DFT results

A neutral Bi vacancy in Hf3Zr3GaBi2 [P-62m] (27-atom cell) was studied in DFT-HSE06, where its density of states within about 0.4 eV of the Fermi level equals 0.466 states/eV per atom.
Within TPSS, a neutral Y-on-Al antisite defect (YAl) (9-fold site) in Y₃PdAl₅ [P31m] (27-atom cell) is found to have a density of states within about 0.4 eV of the Fermi level of 0.468 states/eV per atom.